{"compound": "Cu3In7Ni4", "space_group": "P3m1", "method": "PET-OMat-S (machine-learned potential)", "atomic volume [Å³/atom]": 20.1}